Computed values

formula, case, method, remark, result
rearranged form of bare β-Si3N4(0001), "recoil ejection of N from the surface, kick 25° from the outward normal at a random open azimuth to the N atom, which has 2 N-Si bonds to the surface and is outermost, 1.50 nm² cell at 0 K", HSE06 on r2SCAN geometries, not checked against measurements, energy required to fully detach neutral N without re-optimisation of any atomic positions 7.47 eV
α-cristobalite SiO2(101) with 4.9 Si-CH3 per nm², "recoil ejection of O from the surface, PKA: O with 2 O–Si bonds to the surface, depth from topmost atom: 2.45 Å, direction: outward normal, cell: 1.63 nm², temperature: 0 K", PBEsol on r2SCAN geometries, not checked against measurements, energy required to fully detach neutral O without re-optimisation of any atomic positions 9.70 eV
clean Cu(111) + 1.5 F/nm², "recoil ejection of CuF from the surface, kick along the outward normal to the group CuF as a whole with ligands that it shared with its neighbours, which has 9 Cu-Cu and 2 F-Cu bonds to the surface and whose Cu lies 1.40 Å below the highest atom, 0.66 nm² cell at 0 K", r2SCAN meta-GGA, this method missed its lab check on differences between elements' cohesive energies, energy cost of removing a neutral CuF group with both fragment and surface held rigid 5.22 eV
pristine Mo(211), "recoil ejection of Mo from the surface, kick along the outward normal to the Mo atom, which has 8 Mo-Mo bonds to the surface and is outermost, 0.97 nm² cell at 0 K", r2SCAN meta-GGA, this method missed its lab check on differences between elements' cohesive energies, energy required to fully detach neutral Mo without re-optimisation of any atomic positions 6.85 eV
pristine Si0.5Ge0.5(100) in the p(2×2) asymmetric-dimer configuration, "recoil ejection of Si from the surface, kick 25° from the outward normal at a random open azimuth to the Si atom, which has 3 Si-Ge bonds to the surface and lies 0.88 Å below the highest atom, 1.22 nm² cell at 0 K", RPBE on r2SCAN geometries, not checked against measurements, energy required to fully detach neutral Si without re-optimisation of any atomic positions 5.18 eV
clean AlN(10-10) surface, "recoil ejection of N from the surface, kick 50° from the outward normal at a random open azimuth to the N atom, which has 3 N-Al bonds to the surface and is outermost, 0.93 nm² cell at 0 K", r2SCAN+rVV10 on r2SCAN geometries, not checked against measurements, energy required to fully detach neutral N without re-optimisation of any atomic positions 9.05 eV
Si(111):H (1 H per top Si) + 1.7 HCl/nm², "recoil ejection of SiH2 from the surface, center-of-mass impulse on SiH2 along the outward normal, with its Si atom 0.93 Å below the highest atom and 2 Si-Si bonds to the substrate, cell area 1.15 nm², T = 0 K", RPBE on r2SCAN geometries, the same calculation in r2SCAN missed its lab check on differences between elements' cohesive energies, energy cost of removing a neutral SiH2 group with both fragment and surface held rigid 4.34 eV
"fluorinated MgO(111), with 13.1 bridging F per nm²", "recoil ejection of F from the surface, kick along the outward normal to the F atom, which has 3 F-Mg bonds to the surface and is outermost, 0.91 nm² cell at 0 K", HSE06 on r2SCAN geometries, not checked against measurements, energy required to fully detach neutral F without re-optimisation of any atomic positions 7.69 eV
"initially bare TiN(100), then modified (N replaced by O: 1.4 per nm²)", "recoil ejection of TiO from the surface, kick along the outward normal to the group TiO as a whole with ligands that it shared with its neighbours, which has 4 Ti-N and 4 O-Ti bonds to the surface and whose Ti lies 0.20 Å below the highest atom, 0.71 nm² cell at 0 K", r2SCAN meta-GGA, not checked against measurements, energy cost of removing a neutral TiO group with both fragment and surface held rigid 12.49 eV
"chlorinated monoclinic HfO2(-111), with 2.3 terminal Cl and 6.9 bridging Cl per nm²", "recoil ejection of Cl from the surface, kick along the outward normal to the Cl atom, which has 1 Cl-Hf bond to the surface and is outermost, 1.31 nm² cell at 0 K", RPBE on r2SCAN geometries, not checked against measurements, energy required to fully detach neutral Cl without re-optimisation of any atomic positions 4.73 eV
uncovered (-111) face of ZrO2 in the monoclinic phase, "recoil ejection of O from the surface, PKA: O with 3 O–Zr bonds to the surface, depth from topmost atom: 0.45 Å, direction: outward normal, cell: 1.33 nm², temperature: 0 K", RPBE on r2SCAN geometries, not checked against measurements, energy required to fully detach neutral O without re-optimisation of any atomic positions 8.76 eV
clean Ru(0001) + 1.3 H/nm², "recoil ejection of H from the surface, outermost H atom with 3 H-Ru bonds to the surface, recoil along the outward surface normal, 0.76 nm² cell, 0 K", PBEsol on r2SCAN geometries, the same calculation in r2SCAN missed its lab check on differences between elements' cohesive energies, energy required to fully detach neutral H without re-optimisation of any atomic positions 3.13 eV